DFT results

We ran r²SCAN+rVV10 on CpH adsorbed on bare NiSi(010), in the setting Pnma, whose b is the shortest axis (coverage 0.89 × 10¹⁴ cm⁻², molecular state) (remark: not checked against measurements; the thin slab distorts; the surface is metastable, as it has a lower form) and found that its adsorbate binding energy Eb (more negative = stronger binding) is -2.65 eV.
When CpH adsorbed on hydroxylated α-Al2O3(0001), with 15.3 bridging OH per nm² (coverage 0.73 × 10¹⁴ cm⁻², molecular state) is calculated with HSE06-D3//r²SCAN+rVV10 (remark: not checked against measurements), the adsorbate binding energy Eb (more negative = stronger binding) is -0.59 eV.
We ran RPBE//rev-vdW-DF2 on BH3 on O/Mo(110) at an O precoverage of 10.7 atoms/nm² (slab area 1.12 × 10⁻¹⁴ cm² per cell) (remark: the same calculation in rev-vdW-DF2 missed its lab check on clean surfaces; the layer has a lower arrangement that the search missed) and found that its adsorption energy ΔE_ads (exothermic negative) is -1.47 eV and its change in adsorption energy relative to the clean surface (positive = weaker binding) is 0.97 eV.
When Rh(acac)3 on an unpassivated Cu(111) surface (coverage 0.67 × 10¹⁴ cm⁻², molecular state) is calculated with vdW-DF2 (remark: the same calculation in r2SCAN+rVV10 missed its lab check), the adsorbate binding energy Eb (more negative = stronger binding) is -0.50 eV.
We ran RPBE-D3//r²SCAN+rVV10 on Mo(C6H6)2 on β-Si3N4(0001) (6.0 F/nm², 6.0 NH/nm²) (coverage 0.67 × 10¹⁴ cm⁻², molecular state) (remark: not checked against measurements) and found that its adsorbate binding energy Eb (more negative = stronger binding) is -0.49 eV.
When adsorption system of HBr on hydroxylated ZrO2(-111) (monoclinic phase), 4.5 bridging OH nm^-2 (coverage 0.75 × 10¹⁴ cm⁻², molecular state) is calculated with RPBE-D3//r²SCAN+rVV10 (remark: not checked against measurements; at best metastable, as a reacted form is lower in r2SCAN+rVV10), the adsorbate binding energy Eb (more negative = stronger binding) is -0.31 eV.
When O2 on Ir(111) precovered with 0.25 ML O in fcc sites, (2×2) cell (coverage 0.98 × 10¹⁴ cm⁻², molecular state) is calculated with rev-vdW-DF2 (remark: not checked against measurements), the adsorbate binding energy Eb (more negative = stronger binding) is -1.26 eV.
We ran vdW-DF2 on SiMe3(OMe) adsorbed on bare θ-TaN(0001), ending in Ta (coverage 1.12 per nm², intact) (remark: the same calculation in r2SCAN+rVV10 missed its lab check; the surface is metastable, as it has a lower form; at best metastable, as a reacted form is lower in r2SCAN+rVV10) and found that its adsorbate binding energy Eb (more negative = stronger binding) is -0.50 eV.